Simulation summary

r2SCAN+rVV10 gives non-crystalline Al₂₀.₉Y₉.₃Si₆.₆B₁.₉O₆₁.₃ (remark: a learned potential made the glass) a minimum thermal conductivity at 300 K (Cahill-Pohl model) of 1.2 W/m-K, a Cahill minimum lattice thermal conductivity κ_min at high temperature of 1.4 W/m-K, a P-wave velocity VP of 6.54 km/s and a transverse sound velocity of 3.54 km/s.
r2SCAN+rVV10 predicts that amorphous Si55Ca20Zr17B8 oxide (remark: a learned potential made the glass) has a minimum thermal conductivity at 300 K (Cahill-Pohl model) of 0.96 W/m-K, a Cahill minimum lattice thermal conductivity κ_min at high temperature of 1.1 W/m-K, a P-wave velocity VP of 5.30 km/s and a transverse sound velocity of 2.96 km/s.
r2SCAN+rVV10 gives non-crystalline Si₂₂.₂P₉.₅O₆₈.₃ (remark: a learned potential made the glass) a minimum thermal conductivity at 300 K (Cahill-Pohl model) of 1.0 W/m-K, a Cahill minimum lattice thermal conductivity κ_min at high temperature of 1.2 W/m-K, a P-wave velocity VP of 5.70 km/s and a transverse sound velocity of 3.33 km/s.
r2SCAN+rVV10 gives amorphous As30Te59Se11 (remark: a learned potential made the glass; its conductivities tend to be high) a minimum thermal conductivity at 300 K (Cahill-Pohl model) of 0.24 W/m-K, a Cahill minimum lattice thermal conductivity κ_min at high temperature of 0.24 W/m-K, a P-wave velocity VP of 2.16 km/s and a transverse sound velocity of 1.17 km/s.